Computed values

crystal, space group, theory, mean longitudinal optical phonon energy [meV]
Cu2BeGeS4, "I-42m, no. 121", r²SCAN, 50
InTa7O19, "P-6c2, no. 188", r²SCAN, 77
alpha-V2O5, Pmmn, r2SCAN+rVV10 and r2SCAN, 88
Ba2Bi2O5, "P21/c, no. 14", r²SCAN, 42
CuInSnSe4, I-4, r2SCAN+rVV10 and r2SCAN, 23
RbGa3(SeO3)2F6, "P63mc, no. 186", r²SCAN, 34
ordered Ba1.5Sr0.5NF, "Cm, no. 8", r²SCAN, 43
Rb2Pd3S4, "Fmmm, no. 69", r²SCAN, 13